Computed values

CuAgZnBr4 (P1), P1 order with 67% unlike pairs | r²SCAN | crystal density: 4.779 g/cm³ | average nearest-neighbour interatomic distance: 2.445 Å | lattice parameter a: 8.056 Å | lattice parameter b: 8.212 Å | c-axis lattice parameter: 10.05 Å
In2Sc3BN6 (Pm) | r²SCAN | crystal density: 5.424 g/cm³ | average nearest-neighbour interatomic distance: 1.974 Å | lattice parameter a: 5.723 Å | lattice parameter b: 3.133 Å | c-axis lattice parameter: 7.864 Å | β (conventional cell): 94.22 deg
MgZn3Se2Te2 (Pmm2) | GGA-PBEsol | crystal density: 5.026 g/cm³ | average nearest-neighbour interatomic distance: 2.540 Å | lattice parameter a: 4.188 Å | lattice parameter b: 4.212 Å | c-axis lattice parameter: 11.87 Å | average nearest-neighbor distance at the 4-coordinate Mg site: 2.660 Å
In3Al5Sb7As (R3m) | r²SCAN | crystal density: 4.754 g/cm³ | average nearest-neighbour interatomic distance: 2.666 Å | lattice parameter a: 4.426 Å | c-axis lattice parameter: 86.89 Å | average nearest-neighbor distance at the 4-coordinate In site: 2.786 Å
Ga6BN2As5 (Cm) | r²SCAN | crystal density: 5.542 g/cm³ | average nearest-neighbour interatomic distance: 2.131 Å | lattice parameter a: 12.24 Å | lattice parameter b: 3.703 Å | c-axis lattice parameter: 11.04 Å | β (conventional cell): 95.17 deg
AgSi2As3 (Cc) | r²SCAN | crystal density: 4.840 g/cm³ | average nearest-neighbour interatomic distance: 2.375 Å | lattice parameter a: 6.856 Å | lattice parameter b: 12.05 Å | c-axis lattice parameter: 6.785 Å | β (conventional cell): 107.8 deg
Zr2FeN (P63/mmc) | GGA-PBEsol | crystal density: 7.325 g/cm³ | average nearest-neighbour interatomic distance: 2.371 Å | lattice parameter a: 3.172 Å | c-axis lattice parameter: 13.12 Å | average nearest-neighbor distance at the 3-coordinate Zr site: 2.274 Å
NaSrTiNbO6 (F-43m) | HSE06 | crystal density: 4.812 g/cm³ | average nearest-neighbour interatomic distance: 2.113 Å | lattice parameter a: 7.827 Å | average nearest-neighbor distance at the 6-coordinate Ti site: 1.947 Å